First-principles data

compound, space group, case, functional, remark, isotropic ⁹¹Zr hyperfine coupling a [MHz]
monoclinic ZrO₂, P2₁/c, "Pd incorporated on the Zr sublattice, charge -3, spin 1/2, about C1 symmetry, nucleus: Zr with 7 O at 2.06 to 2.32 Å, 2.93 Å from the atom with the most spin", DD-PBE0 on HSE06 geometries, hardly checked against measurements for such a metal; the isotropic part is numerically unsure by about 3 MHz; the isotropic part lacks core polarization, 2.31